Computed values

trigonal S1 Zn1 (space group P3m1, No. 156) by GW (G0W0@r²SCAN) -> calculated minimum direct band gap 3.65 eV, Z factor at the valence band edge 0.78, quasiparticle weight at the conduction band minimum 0.82, calculated band gap with SOC 3.64 eV, calculated lowest direct bandgap including spin-orbit interaction 3.64 eV; vs measured: S1 Zn1 (zincblende, F-43m): band gap = 3.54 eV (300 K, direct); S1 Zn1 (β, F-43m): band gap = 3.6 eV (0 K)
monoclinic Ac1 Rb1 S4 V1 (space group P21/m, No. 11) by r²SCAN+rVV10 -> calculated minimum direct band gap 0.33 eV, calculated band gap with SOC 0.28 eV
monoclinic In2 S2 Te2 Zn1 (space group C2, No. 5) by HSE06 -> calculated minimum direct band gap 1.51 eV, calculated band gap with SOC 1.42 eV, calculated lowest direct bandgap including spin-orbit interaction 1.42 eV
tetragonal F1 Rb3 S1 (space group P4/mbm, No. 127) by HSE06 -> calculated minimum direct band gap 3.24 eV, calculated band gap with SOC 3.22 eV
triclinic C6H16Cl4N2O4Pd (space group P-1, No. 2) by r²SCAN+rVV10 -> calculated minimum direct band gap 2.16 eV
hexagonal Ba1 K6 O4 (space group P63mc, No. 186) by r²SCAN -> calculated minimum direct band gap 2.43 eV
monoclinic Bi1 Cu1 O2 (space group C2/m, No. 12) by HSE06 -> calculated minimum direct band gap 2.58 eV, calculated band gap with SOC 1.87 eV, calculated lowest direct bandgap including spin-orbit interaction 2.39 eV
orthorhombic Co1 F7 Na2 Zn1 (space group Imma, No. 74) by HSE06 -> calculated minimum direct band gap 3.38 eV
monoclinic Sn1 Te4 Y2 (space group C2/m, No. 12) by HSE06 -> calculated minimum direct band gap 1.41 eV, calculated band gap with SOC 0.77 eV, calculated lowest direct bandgap including spin-orbit interaction 1.32 eV
K2LiAlH6 (space group R-3m) by HSE06 -> calculated minimum direct band gap 4.05 eV, calculated band gap with SOC 3.70 eV
orthorhombic Ag1 In1 Sc2 Te4 (space group Cmcm, No. 63) by HSE06 -> calculated minimum direct band gap 0.42 eV, calculated band gap with SOC 0.18 eV, calculated lowest direct bandgap including spin-orbit interaction 0.39 eV
orthorhombic Cr1 S6 Y3 (space group Pnnm, No. 58) by HSE06 -> calculated minimum direct band gap 1.30 eV
triclinic Co2 Nd5 O12 (space group P1, No. 1) by HSE06 (remark: 4f levels left out) -> calculated minimum direct band gap 1.85 eV
monoclinic Hf1 O6 Se2 (space group P21/c, No. 14) by HSE06 -> calculated minimum direct band gap 5.69 eV, calculated band gap with SOC 5.67 eV, calculated lowest direct bandgap including spin-orbit interaction 5.67 eV
K2As3 (space group Fmmm) by HSE06 -> calculated minimum direct band gap 0.84 eV, calculated band gap with SOC 0.82 eV
monoclinic C5H7Br2ClN2O (space group P21/c, No. 14) by r²SCAN+rVV10 -> calculated minimum direct band gap 2.60 eV
monoclinic F5 H3 N1 P1 (space group P21/c, No. 14) by HSE06 -> calculated minimum direct band gap 10.06 eV, calculated band gap with SOC 10.06 eV
Bi7Ti4TaO21 (space group C2) by HSE06 -> calculated minimum direct band gap 4.05 eV, calculated band gap with SOC 3.41 eV, calculated lowest direct bandgap including spin-orbit interaction 3.59 eV
rhombohedral As3 Cs1 O12 Sn2 (space group R-3c, No. 167) by HSE06 -> calculated minimum direct band gap 4.25 eV, calculated band gap with SOC 4.25 eV, calculated lowest direct bandgap including spin-orbit interaction 4.25 eV
tetragonal In1 Li1 Se4 Sn1 (space group I-4, No. 82) by HSE06 -> calculated minimum direct band gap 2.30 eV, calculated band gap with SOC 2.19 eV, calculated lowest direct bandgap including spin-orbit interaction 2.19 eV
La3Si6N11 (space group P4bm) by HSE06 -> calculated minimum direct band gap 4.28 eV, calculated band gap with SOC 4.28 eV
dugganite-type Pb3Zn3V2TeO14 by HSE06 -> calculated minimum direct band gap 4.78 eV, calculated band gap with SOC 4.07 eV, calculated lowest direct bandgap including spin-orbit interaction 4.55 eV; vs measured: band gap = 3.68 eV (trigonal)
rhombohedral K1 O12 Sb3 Zn4 (space group R3, No. 146) by HSE06 -> calculated minimum direct band gap 3.89 eV, calculated band gap with SOC 3.70 eV, calculated lowest direct bandgap including spin-orbit interaction 3.89 eV
trigonal O6 Os1 Sr1 Y1 (space group P-31c, No. 163) by HSE06 -> calculated minimum direct band gap 0.73 eV
LiGaSi2O6 (space group P21/c) by HSE06 -> calculated minimum direct band gap 6.58 eV, calculated band gap with SOC 6.58 eV
tetragonal F5 Pd1 Rb3 (space group P4/mbm, No. 127) by HSE06 -> calculated minimum direct band gap 4.72 eV, calculated band gap with SOC 4.61 eV, calculated lowest direct bandgap including spin-orbit interaction 4.63 eV
trigonal La1 O6 Rh1 Te1 (space group P-31c, No. 163) by HSE06 -> calculated minimum direct band gap 4.14 eV, calculated band gap with SOC 4.07 eV, calculated lowest direct bandgap including spin-orbit interaction 4.10 eV
monoclinic Bi2 Ir1 Li1 O6 (space group P21/c, No. 14) by r²SCAN -> calculated minimum direct band gap 0.50 eV
orthorhombic K1 Li1 Pu1 S3 (space group Cmcm, No. 63) by HSE06 -> calculated minimum direct band gap 1.81 eV
tetragonal Ag1 Br4 In1 (space group P-42c, No. 112) by HSE06 -> calculated minimum direct band gap 3.31 eV, calculated band gap with SOC 3.22 eV
Na2BaOS (space group Cmcm) by HSE06 -> calculated minimum direct band gap 3.66 eV, calculated band gap with SOC 3.65 eV
cubic Ag3 Hf1 S4 Tl1 (space group P-43m, No. 215) by HSE06 -> calculated minimum direct band gap 3.58 eV, calculated band gap with SOC 2.80 eV, calculated lowest direct bandgap including spin-orbit interaction 3.44 eV